First-principles data

When AgAl4InSe8 in P-42m is calculated with WC, the mixing energy relative to AgIn5Se8 and AgAl5Se8 in the P-42m structure is -0.063 meV/atom.